* Zn(C$_{2}$H$_{5}$)$_{2}$* dissociation to Zn(C$_{2}$H$_{5}$)* + C$_{2}$H$_{5}$* on C$_{2}$H$_{5}$-precovered Ir(111) (4.8 C$_{2}$H$_{5}$ nm⁻²), 1.03 nm² cell: rev-vdW-DF2 (remark: this method missed its lab check on clean surfaces' barriers; it may split as it lands) activation barrier from the adsorbed reactant 0.07 eV
* CH$_{3}$OH* → CH$_{3}$O* + H* on Mo(321) precovered with 9.0 CO/nm², 1.11 nm² cell: r2SCAN+rVV10//rev-vdW-DF2 (remark: the same calculation in rev-vdW-DF2 missed its lab check on clean surfaces' barriers; the layer has a lower arrangement that the search missed; the layer rearranges into a higher form than its reference, and a lower one may exist; the search may have missed a lower arrangement of the layer) activation barrier from the adsorbed reactant 0.79 eV, energy of the transition state less that on the clean surface, both relative to the gas 0.45 eV
* elementary step HCHO* → HCO* + H* on Cl-covered Rh(111) with 6.0 preadsorbed Cl atoms per nm², 1.01 nm² cell: rev-vdW-DF2 (remark: this method missed its lab check on clean surfaces' barriers) activation barrier from the adsorbed reactant 0.17 eV, reverse activation barrier from the separately adsorbed products 0.71 eV, energy of the transition state less that on the clean surface, both relative to the gas 0.54 eV
* CH$_{3}$CH$_{2}$I* dissociating to CH$_{3}$CHI* + H* on Ru(0001) at 3.1 Me-amd/nm², 1.59 nm² cell, Me-amd: N,N'-dimethylacetamidinate: optB88-vdW//rev-vdW-DF2 (remark: the same calculation in rev-vdW-DF2 missed its lab check on clean surfaces' barriers; the barrier may be too high, as the path starts above the reactants' lowest state; further bonds break past the saddle) activation barrier from the adsorbed reactant 1.80 eV, reverse activation barrier from the separately adsorbed products 0.31 eV, energy of the transition state relative to the gas-phase reactant 1.18 eV